Calculated properties

## reaction CH3NH2* → CH3NH* + H* on Si-terminated ZrSi2(021) (axes c < a < b)
harmonic transition-state theory on r2SCAN+rVV10//rev-vdW-DF2 results
remark: the same calculation in rev-vdW-DF2 missed its lab check on barriers
log₁₀ of the forward rate constant kf (s⁻¹) at 200 °C: 6.9
log₁₀ of the forward rate constant kf (s⁻¹) at 300 °C: 7.9
log₁₀ of the forward rate constant kf (s⁻¹) at 400 °C: 8.6
base-10 logarithm of the per-site reverse rate constant in s⁻¹ at 300 °C and unit coverages: -3.7
log10 of the reaction probability per incident gas molecule at 300 °C: -0.2

## gas-phase reaction CH3CH2SH + cyclo[OSiH2OSiH2OSiH2] → CH3CH2SSiH2OSiH2OSiH2OH, second reactant: a molecular model of a siloxane ring of three Si; surface modeled: silica
transition-state theory with Eckart tunneling on CCSD(T)//ωB97X-D3(BJ) results
remark: not checked against measurements
log10 k at 100 °C (high-pressure limit, k in cm³ molecule⁻¹ s⁻¹): -34.7
log10 k at 200 °C (high-pressure limit, k in cm³ molecule⁻¹ s⁻¹): -30.5
log10 k at 300 °C (high-pressure limit, k in cm³ molecule⁻¹ s⁻¹): -27.8
log10 k at 400 °C (high-pressure limit, k in cm³ molecule⁻¹ s⁻¹): -25.8

## single Sn atom on freestanding monolayer h-BN with one N vacancy
HSE06+rVV10 on r2SCAN+rVV10 geometries results
remark: the same calculation in r2SCAN+rVV10 missed its lab check
E_ads at the most favorable site, referenced to the isolated atom, positive for binding: 2.89 eV
energy of the transition state for crossing the sheet, with the free atom as zero: 2.47 eV
energy at the most stable site relative to an adatom on the pristine sheet: -2.36 eV
relative energy of the pass-through transition state (zero: adatom on pristine sheet): 3.01 eV

## gaseous HfCp(NMe2)3, name: (cyclopentadienyl)tris(dimethylamido)hafnium
ωB97M-V without VV10//ωB97X-D3(BJ) results
dipole moment: 0.35 D

## 8-cation-layer CeO2(110) slab (fluorite, Fm-3m) in vacuum, with 2 H2O taken up on each face per 42 Å² cell
one-shot HSE06 on r2SCAN+rVV10 orbitals and geometries results
remark: the same calculation in r2SCAN+rVV10 missed its lab check
surface formation energy (mean of both faces, relative to the crystal and free H2O at 0 K): 0.38 J m⁻²
integral adsorption energy per H2O, starting from the uncovered film (negative for exothermic uptake): -1.023 eV

## the reaction CC(CF3)O* → CF3CO* + C* on Ir(211)
harmonic transition-state theory on r2SCAN+rVV10//rev-vdW-DF2 results
remark: the same calculation in rev-vdW-DF2 missed its lab check on barriers
log₁₀ of the forward rate constant kf (s⁻¹) at 200 °C: 2.8
log₁₀ of the forward rate constant kf (s⁻¹) at 300 °C: 4.6
log₁₀ of the forward rate constant kf (s⁻¹) at 400 °C: 5.9
base-10 logarithm of the per-site reverse rate constant in s⁻¹ at 300 °C and unit coverages: 1.6

## the reaction Mo(NH)Cl3* → MoCl3* + NH* on Mo/N-terminated β-Mo2N(001)
optB88-vdW//rev-vdW-DF2 results
remark: this method puts whole depositions too far uphill; the program warned about an electronic state
ΔEr (each adsorbed species calculated separately): 0.36 eV

## 3C-silicon carbide [F-43m, No. 216], silicon antisite on the carbon site (SiC), in its lowest form at each charge
r2SCAN results
remark: not checked against measurements
lowest principal value of the force dipole tensor at defect charge q = +1, Fermi level at the top of the valence band (positive when it dilates the crystal): 15.4 eV
elastic dipole P_mid (intermediate eigenvalue, positive for outward expansion of the crystal), charge +1, EF = VBM: 24.1 eV
elastic dipole tensor, max. principal value (q = +1, EF at VBM, > 0 for expansion): 24.1 eV

## 3L-MoS2 with AbA/CaC/AbA stacking order, sites lettered from the bottom, anions in capitals, doped by two symmetric gates, carriers at 300 K, atoms held fixed
r2SCAN+rVV10 results
remark: not checked against measurements
carrier density in layer 1 from the bottom normalized to the total of 1×10¹³ electrons/cm²: 0.27
carrier density in layer 2 from the bottom normalized to the total of 1×10¹³ electrons/cm²: 0.45
carrier density in layer 3 from the bottom normalized to the total of 1×10¹³ electrons/cm²: 0.27
carrier density in layer 1 from the bottom normalized to the total of 3×10¹³ electrons/cm²: 0.36
carrier density in layer 2 from the bottom normalized to the total of 3×10¹³ electrons/cm²: 0.28
carrier density in layer 3 from the bottom normalized to the total of 3×10¹³ electrons/cm²: 0.36

## TiN(111) surface with a full O monolayer at bulk-continuation N sites, one in three O present as O-H, MoO2Cl2 adsorbed on a full inhibitor layer of trimethoxy(propyl)silane (bound by Si(nPr)(OMe)3 + H* → SiC5H13O2* + CH4O; 1.8 per nm²), 1.62 nm² cell, gas at 10 Pa
transition-state theory on optB88-vdW//r2SCAN+rVV10 results
remark: not checked against measurements; the adsorbed precursor is ionized, so this holds only at about one per cell; with estimated vibrations
log10(equilibrium coverage) of the molecularly adsorbed species at 400 °C, as a fraction of sites and with reactions neglected: -6.3

## gaseous GeBr2I, name: dibromoiodogermyl radical
binary-encounter-Bethe (BEB) theory on Hartree-Fock orbitals with an ωB97M-V threshold results
remark: not checked against measurements
total cross section for ionization by electron impact at 70 eV: 15.7 Å²
total cross section for ionization by electron impact at 100 eV: 14.5 Å²
total cross section for ionization by electron impact at 200 eV: 10.7 Å²
total cross section for ionization by electron impact at 500 eV: 5.88 Å²
total cross section for ionization by electron impact at 1000 eV: 3.47 Å²

## reaction Ru(tmm)(CO)3* + O* → Ru(CH2C(CH)CH2)(CO)3* + OH* on Ru(0001) precovered with 10.1 O per nm², 1.59 nm² cell, tmm: trimethylenemethane
r2SCAN+rVV10//rev-vdW-DF2 results
remark: the same calculation in rev-vdW-DF2 missed its lab check on clean surfaces' barriers; the clean surface's cell may differ in width
ΔEa,app (covered − clean), with gas-phase reference states: 2.81 eV

## HZO [Pc, No. 7], aluminum–nitrogen defect pair (AlHf–NO), an ordered alloy, in its lowest form at each charge
HSE06 results
remark: the pair may not be bound; not checked against measurements
formation energy change ΔE_form at the VBM for defect charge -2 and a -1.5% hydrostatic change in cell volume: 7 meV
formation energy change ΔE_form at the VBM for defect charge -2 and a +1.5% hydrostatic change in cell volume: -6 meV
ΔE_form (-2% biaxial strain, (001) plane, q = -2, EF at VBM): -134 meV
formation energy relative to the unstrained crystal at -1% strain under [100] uniaxial stress, charge -2, Fermi energy at the valence band edge: -50 meV
formation energy relative to the unstrained crystal at +1% strain under [100] uniaxial stress, charge -2, Fermi energy at the valence band edge: 35 meV

## Mo(CH2CHCH2)Cp(CO)2 adsorbed on Mo(110) precovered with 2.9 CH2CHCH2 per nm², 1.75 nm² cell
r2SCAN+rVV10//rev-vdW-DF2 results
remark: the same calculation in rev-vdW-DF2 missed its lab check on clean surfaces; the layer rearranges into a higher form than its reference, and a lower one may exist; an adsorbed state may be short-lived; it may split as it lands; the search may have missed a lower arrangement of the layer
change in adsorption energy relative to the clean surface (positive = weaker binding): 2.89 eV

## amorphous phase of In-Ga-Zn-O with 5:1:3 cation stoichiometry, In atom (bonded to 6 O; to 5 O without the defect; 2.80 Å from the defect) at interstitial H (charge +1; as a hydroxyl; nearest metals Zn at 2.2 Å, Ga at 2.4 Å, In at 2.5 Å, In at 2.8 Å and In at 2.9 Å)
LAK on r2SCAN geometries results
remark: such values missed their lab check, which had only other elements; a learned potential made the glass; the sign means little, as η is near 1
indium-115 quadrupolar coupling C_Q: 328 MHz

## gas-phase ion-pair formation e⁻ + Hacac → CH3C(CH)OH⁻ + CH3CO⁺ + e⁻, parent molecule: acetylacetone (enol)
ωB97M-V//ωB97X-D3(BJ) results
remark: not checked against measurements
thermochemical reaction threshold ΔE(0 K): 10.45 eV

## unsupported 6-cation-layer (100) slab cleaved from ferroelectric o-ZrO2 (Pca21), polar axis c, at -3% biaxial strain, bare
r2SCAN on r2SCAN+rVV10 geometries results
remark: not checked against measurements
surface formation energy (mean of both faces, relative to the equally strained crystal): 1.57 J m⁻²
energy relative to the unstrained bulk monoclinic (P21/c) phase: 535.6 meV per cation
ΔE_bulk of the parent crystal at the same strain vs. the strain-free m-phase (P21/c): 139.1 meV per cation
unsigned vacuum potential jump ΔV_vac between opposite faces: 0.00 eV

## unimolecular decomposition of SeOCl2(g) to SeOCl(g) and Cl(g)
B2GP-PLYP-D3(BJ)//ωB97X-D3(BJ) results
remark: not checked against measurements
D_0: 2.17 eV

## the gas-phase dissociation CFCl2Br⁻ → CCl2Br + F⁻
ωB97M-V//ωB97X-D3(BJ) results
remark: not checked against measurements
dissociation energy (T = 0 K): 2.40 eV

## amorphous InGaZnO4 (a-InGaZnO4), Ga atom (bonded to 4 O; 2.60 Å from the defect) at an O vacancy (charge 0; the missing O was bonded to 1 In, 1 Ga and 1 Zn; nearest metals Zn at 1.6 Å, Ga at 1.9 Å, In at 1.9 Å, Ga at 2.6 Å and Ga at 3.0 Å)
LAK on r2SCAN geometries results
remark: such values missed their lab check; a learned potential made the glass; the sign means little, as η is near 1
⁷¹Ga C_Q: -16.7 MHz

## first transition state in the aqueous cleavage of the Ge-O bond of GeH3-OH by HF with H3O⁺, 3 further explicit waters, etchant at 1 mol/L, its parts already together, associative path; at this point: Ge-F forms and H transfer
B3LYP-D4/C-PCM results
Ge–O distance to the leaving group: 2.018 angstrom
imaginary-mode frequency νi (magnitude): 150 cm⁻¹
length of the forming Ge–F bond: 2.235 angstrom
angle θ between the incipient bond and the bond to the leaving group (LG): 175 °

## Si(100) (2×1) reconstructed surface with every dimer atom capped by one H, reaction SnCl4 → SnCl3* + Cl* (opening one of the surface's Si-Si bonds), 1.18 nm² cell, gas at 10 Pa
transition-state theory on rev-vdW-DF2//r2SCAN+rVV10 results
remark: this method missed its lab check on sticking probabilities; other bonds change too; with estimated vibrations
log10 of the net rate per site in s⁻¹ at 150 °C, ignoring competing reactions: -9.6
log10 of the net rate per site in s⁻¹ at 250 °C, ignoring competing reactions: -7.7
log10 of the net rate per site in s⁻¹ at 350 °C, ignoring competing reactions: -6.5
log10 of the net rate per site in s⁻¹ at 450 °C, ignoring competing reactions: -6.6

## face-centered cubic platinum, substitutional aluminum impurity (AlPt)
PBEsol results
remark: this method missed its lab check
one third of the trace of the isotropic elastic dipole tensor, Tr(P)/3 (positive if the defect expands the lattice): -3.0 eV

## bare Cu(111) against SiOCH (modelled by methylated amorphous SiO2 with 2.8 Si-CH3 and 1.4 OH per nm²), initial uptake of HfCl4 after the inhibitor acetic acid (100 Pa; a full layer wherever it stays), precursor at 10 Pa
transition-state theory on optB88-vdW//r2SCAN+rVV10 (no better than guessing on published processes) results
remark: r2SCAN+rVV10 missed its lab check on sticking probabilities; first steps on ideal surfaces, not a film's selectivity; one patch of a glass that a learned potential made; the limits are for a further step that takes 1 s or no time; the slab may have a lower form; this approach missed its lab check on selectivity; uptake on Cu(111) is rough
lower limit of log_10[R_uptake(Cu(111))/R_uptake(SiOCH)] at 150 °C: 0.0
lower limit of log_10[R_uptake(Cu(111))/R_uptake(SiOCH)] at 350 °C: 3.1
upper limit of log10 of the uptake rate on Cu(111) over that on SiOCH at 150 °C: 5.2
upper limit of log10 of the uptake rate on Cu(111) over that on SiOCH at 350 °C: 4.8

## AlH(CH3)2Cl adsorbed at the Al-terminated γ-TiAl(110) surface
optB88-vdW//rev-vdW-DF2 results
remark: the same calculation in rev-vdW-DF2 missed its lab check; a bond is so stretched that an adsorbate may be little more than its pieces; some starts fell apart, so it may be short-lived
formation energy referenced to solid Al and gas-phase CH4, HCl and H2: -1.41 eV

## gaseous Ta(NH2)5, name: pentaamidotantalum
PBE0-D3(BJ)//ωB97X-D3(BJ) results
remark: not checked against measurements
first vertical ionization energy: 8.04 eV
adiabatic ionization potential: 7.44 eV
EA (adiabatic): -0.08 eV
VDE (anion): 0.46 eV

## gas-phase reaction e + TiCl2(OH) → TiCl(OH) + Cl⁺ + 2e
B2GP-PLYP-D3(BJ)//ωB97X-D3(BJ) results
remark: not checked against measurements
thermochemical reaction threshold ΔE(0 K): 17.55 eV

## m-HfO₂, Tc dopant on a Hf site, total magnetic moment 1 μB for q = +2 and 2 μB for q = +1
HISS results
remark: this method missed its lab check
(2+/+) double donor level above the valence band: 1.15 eV
(2+/+) double donor level below the conduction band: 5.43 eV

## Si nitride Si-N bond cleavage by HF2⁻ (Si(NH2)2F-NHSiH3 cluster, aqueous phase), 2 further explicit waters, etchant at 1 mol/L, associative path
PBE0-D3(BJ)/SMD//B3LYP-D4 results
remark: this method missed its lab check; in ωB97M-V/SMD it lies below a neighboring minimum, so is no barrier from that side
Gibbs free energy of the fourth transition state (H transfer) relative to the separated reactants at 25 °C: 12.0 kJ/mol

## two-atom system of uncharged Ge and Re in free space, lowest electronic state found, head-on collision, by centre-of-mass energy
scalar-relativistic MP2 results
remark: not checked against measurements; lacks spin-orbit coupling, which matters here; less sure, as one determinant describes the pair poorly
minimum internuclear distance at a collision energy of 10 eV: 1.589 angstrom
minimum internuclear distance at a collision energy of 30 eV: 1.388 angstrom

## bixbyite In2O3 [Ia-3], Li on In's site, charge -1, spin 1/2, on the In site with 6 O at a mean 2.19 Å, about C1 symmetry, nucleus: In with 6 O at 2.13 to 2.28 Å, 4.77 Å from the atom with the most spin
r2SCAN on HSE06 geometries results
remark: this charge is never the stable one; the isotropic part lacks core polarization
Fermi contact hyperfine parameter a of ¹¹⁵In: -54.2 MHz
anisotropic ¹¹⁵In hyperfine interaction constant b (A∥ = a + 2b): 2.10 MHz

## one Sr atom on defect-free freestanding single-layer 1H-MoTe2
RPBE on r2SCAN+rVV10 geometries results
remark: the same calculation in r2SCAN+rVV10 missed its lab check
E_ads at the most favorable site, referenced to the isolated atom, positive for binding: 0.42 eV
energy of the transition state for crossing the sheet, with the free atom as zero: 2.71 eV